When Na4PdP2S8 (P-1) is calculated with r2SCAN, the density-of-states mass of conduction electrons is 5.2 m₀, the CB effective density of states at 300 K is 2.9e+20 cm⁻³, the spacing of the two lowest CBs is 1.27 eV, the hole mass is 2.1 m₀, the effective hole mass for density of states calculations is 4.0 m₀ and the NV (300 K) is 2e+20 cm⁻³.